VBr3 [Ama2]
functional: r2SCAN+U+rVV10
formation energy: -0.99 eV per atom
expt.: VBr3 (BiI3 type, R-3): formation enthalpy = -447 kJ/mol

olivine-type Ca₂GeO₄
functional: r2SCAN
density ρ: 3.56 g/cm3
energy relative to competing phases: -34 meV/atom
cohesive energy Ec: 5.55 eV per atom
expt.: density = 3.53 g/cm³ (γ, olivine type)